Calculated properties

* W2IrCu in I4/mmm, no. 139: PBEsol elastic constant C13 236.6 GPa, elastic constant C33 428.0 GPa, elastic constant C44 152.9 GPa, direction-averaged Drude plasma frequency 5.470 eV, intraband plasma frequency ω_p (E ∥ ab) 6.091 eV, Drude plasma frequency for light polarized along c 3.944 eV
* SrNi2Si2N in I4/mmm, no. 139, uniaxial [100] strain of +3%: PBEsol DOS near E_F (about ±0.2 eV) 0.332 states/eV per atom, strain-induced change in total energy 4.543 meV per atom, stress along the uniaxial loading direction (positive for tension) 3.514 GPa